Calculated properties

Fr5USe5 (C2/m) | r2SCAN+rVV10 | nearest neighbours (U–Se) 2.73 Å | nearest neighbours (Fr–Se) 3.39 Å